DFT (r2SCAN) predicts that Ca3Mn2B10 (P2/m) (no spin) has a volume of 10.1 Å³/atom.
DFT (r2SCAN) predicts that TlMgVO4 (R3) (species: H2O) has an energy given off on taking up H2O of 1.00 eV per molecule and a mass that the first step takes up as H2O of 1.8 %.
hybrid DFT (HSE06) gives CaBe(CO3)2 (I-42d) a theoretical band gap of 7.07 eV.
r²SCAN+rVV10 gives Rb2PtI4Cl2 (I4/mmm) a formation energy of -1.10 eV/atom.
hybrid DFT (HSE06) gives Mg2SiS4 (I-4) a theoretical band gap of 4.03 eV.
r²SCAN+rVV10 gives SiBS4 (P1) a magnetic moment of 0.00 μB/atom.
DFT (r2SCAN) gives Lu2Zr3O9 (P1) a static dielectric constant of 20.2.
r²SCAN+rVV10 predicts that CsAgZrSe3 (Cmcm) has a volume of 27.7 Å³/atom.
r²SCAN+D4 gives SOBr2 (Pca21) a formation energy of -0.43 eV/atom.
r²SCAN+rVV10 gives Cu2Hg3S4 (P-1) a magnetic moment of 0.00 μB/atom.
r²SCAN+rVV10 gives RePN4 (I-4) a formation energy of -0.05 eV/atom.
DFT (r2SCAN) predicts that LuHfNbO6 (P21) has a magnetic moment of 0.00 μB/atom.
r²SCAN+U predicts that Co2MnFe2SnO8 (C2/m) has a density of 5.50 g/cm³ and an energy above competing phases of 31 meV/atom.
DFT (PBEsol) predicts that NbRuAs (F-43m) has a magnetic moment of 0.00 μB/atom.
DFT (PBE) predicts that BaCuO (I4/mmm) has a density of 5.81 g/cm³, an energy above competing phases of 509 meV/atom, a cohesive energy of 4.01 eV/atom and a states at Fermi level of 0.35 per eV per atom.
DFT (PBE) predicts that PuBC (Cmcm) has a largest atomic moment of 3.79 μB, a magnetisation of 0.00 T, a size of the spin polarisation at Fermi level of 0.0 % and a lead of parallel spins over the best other order of -56 meV per magnetic atom.
DFT (PBE) gives YAuPb (F-43m) a density of 10.19 g/cm³, an energy above competing phases of -66 meV/atom, a cohesive energy of 4.09 eV/atom and a states at Fermi level of 0.07 per eV per atom.
DFT-LDA predicts that CoRuP (Pnma) has a volume of 11.0 Å³/atom.
DFT (PBE) predicts that SiPN3 (Cc) (compare: mixture) has a volume in PBE of 11.52 Å³ per atom and a formation energy in PBE of -0.620 eV per atom.
LDA against the same mixture gives HfZr5Ir3 (Fmmm) (compare: mixture) an energy in LDA above the mixture of its competing phases of 7 meV per atom.
DFT (r2SCAN) gives Fe2MoAl (Fm-3m) a formation energy of -0.11 eV/atom.
DFT (r2SCAN) predicts that Pt3Sb (Pm-3m) has a theoretical band gap of 0.00 eV.
PBEsol+DMFT at 600 K with a fixed double counting gives TiNiAs (P-62m) (double counting: fixed, kelvin: 600) a magnetic ions' share of the states at the poorer edge of the gap by DMFT, taken as 0 if there is no gap or a wide band sets it of 0.0 %.
DFT (PBE) gives SrP2O3N2 (Cm) a density of 3.42 g/cm³, an energy above competing phases of 54 meV/atom and a cohesive energy of 5.33 eV/atom.